Simulation summary

Al in Fm-3m, randomly placed Ga atoms on Al sites, 25.0 per 100 lattice sites; PBEsol (remark: a cell changed shape, which a film might not allow); shortest distance from Ga to the nearest Ga: 2.81 Å; shortest distance from Ga to the nearest Al: 2.79 Å; shortest distance from Al to the nearest Al: 2.78 Å